Computed values

According to r2SCAN+rVV10, the etch step (*O)3SiF + CF2(g) → (*O)2SiF-CF2-*O (CF2 inserting into the Si-O back bond) on α-cristobalite SiO₂(101) with a surface fluorine density of 4.9 nm⁻² (1.63 nm² supercell) (remark: charges from the smooth valence density) has a transition-state Bader charge summed over all atoms of the incoming gas of -0.17 e and an overall Bader (AIM) charge on the atoms of gas-phase origin with the products adsorbed on the surface of -0.11 e.